First-principles data

amorphous Si3N4, surface groups: 4.3 NH2/nm² + 4.3 NH/nm², bis(ethylcyclopentadienyl)ruthenium adsorbed on a full inhibitor layer of benzoic acid (bound by PhCOOH + NH2* → C7H5O2* + NH3; 4.3 per nm²), less one molecule per cell,, simulation cell cross-section 1.16 nm² by HSE06-D3(BJ)//r2SCAN+rVV10 (remark: not checked against measurements; one patch of a glass that a learned potential made; the slab has a lower form) => molecular adsorption energy (negative if bound) -0.84 eV
OH-terminated amorphous SiO2 (4.1 OH nm⁻²), tetrakis(dimethylamido)molybdenum adsorbed on a full inhibitor layer of acetic acid (bound by AcOH + OH* → C2H3O2* + H2O; 3.4 per nm²), simulation cell cross-section 1.45 nm² by HSE06-D3(BJ)//r2SCAN+rVV10 (remark: not checked against measurements; one patch of a glass that a learned potential made; the slab has a lower form) => molecular adsorption energy (negative if bound) -0.50 eV
bare Ru(0001), tetrakis(dimethylamido)hafnium adsorbed on a full inhibitor layer of hexanethiol (bound by HexSH → C6H13S* + ½ H2; 5.7 per nm²), 1.57 nm² cell by rev-vdW-DF2//r2SCAN+rVV10 (remark: not checked against measurements) => molecular adsorption energy (negative if bound) -0.41 eV
clean (100) surface of TiN, butyl(dimethylamino)dimethylsilane adsorbed, simulation cell cross-section 1.16 nm² by RPBE//r2SCAN+rVV10 (remark: not checked against measurements; crowded by its periodic images) => molecular adsorption energy (negative if bound) 0.93 eV
clean CoSi2(111) terminated by a Si-Co-Si trilayer, HfCl4 adsorbed, simulation cell cross-section 1.10 nm² by RPBE//r2SCAN+rVV10 (remark: not checked against measurements) => molecular adsorption energy (negative if bound) 0.56 eV
bare W(110), MoOF4 adsorbed on a full inhibitor layer of aniline (bound by aniline → C6H6N* + ½ H2; 2.0 per nm²), less one molecule per cell,, 1.48 nm² cell by r2SCAN+rVV10 (remark: not checked against measurements) => molecular adsorption energy (negative if bound) -4.87 eV
OH-terminated amorphous Al2O3 (7.2 OH nm⁻²), Mo(CO)6 adsorbed on a full inhibitor layer of 2,2,6,6-tetramethyl-3,5-heptanedione (enol) (bound by Hthd + OH* → C11H19O2* + H2O; 1.8 per nm²), less one molecule per cell,, simulation cell cross-section 1.11 nm² by r2SCAN+rVV10 (remark: not checked against measurements; one patch of a glass that a learned potential made; the slab has a lower form) => molecular adsorption energy (negative if bound) -0.75 eV
OH-terminated amorphous HfO2 (6.7 OH nm⁻²), (cyclopentadienyl)tris(dimethylamido)hafnium adsorbed on a full inhibitor layer of aniline (bound by aniline + OH* → C6H6N* + H2O; 4.2 per nm²), simulation cell cross-section 1.19 nm² by r2SCAN+rVV10 (remark: not checked against measurements; one patch of a glass that a learned potential made) => molecular adsorption energy (negative if bound) -0.73 eV
Cu2O(100) with 5.6 bridging OH per 100 Å² (model for the native oxide on copper), bis(ethylcyclopentadienyl)ruthenium adsorbed on a full inhibitor layer of butylphosphonic acid (bound by BuPO3H2 + OH* → PC4H10O3* + H2O; 5.6 per nm²), less one molecule per cell,, simulation cell cross-section 1.43 nm² by r2SCAN+rVV10 (remark: not checked against measurements; the reference layer relaxed to a lower form) => molecular adsorption energy (negative if bound) -0.73 eV
Mo(110) (clean surface), H2 adsorbed on a full inhibitor layer of hexafluoroacetylacetone (enol) (bound by Hhfac → C5HO2F6* + ½ H2; 2.6 per nm²), simulation cell cross-section 1.54 nm² by optB88-vdW//r2SCAN+rVV10 (remark: r2SCAN+rVV10 missed its lab check on layers' densities and losses) => molecular adsorption energy (negative if bound) -0.30 eV
amorphous MoO3 with 4.1 OH/nm² (model of the native oxide on Mo), MoO2Cl2 adsorbed on a full inhibitor layer of butylphosphonic acid (bound by BuPO3H2 + OH* → PC4H10O3* + H2O; 3.4 per nm²), less one molecule per cell,, simulation cell cross-section 1.46 nm² by r2SCAN+rVV10 (remark: not checked against measurements; one patch of a glass that a learned potential made; the reference layer relaxed to a lower form) => molecular adsorption energy (negative if bound) -0.68 eV
Cu(111) (clean surface), H2O adsorbed on a full inhibitor layer of butylphosphonic acid (bound by BuPO3H2 → PC4H10O3* + ½ H2; 5.4 per nm²), simulation cell cross-section 1.48 nm² by rev-vdW-DF2//r2SCAN+rVV10 (remark: r2SCAN+rVV10 missed its lab check on layers' densities and losses; includes a rearrangement of the surface) => molecular adsorption energy (negative if bound) 0.06 eV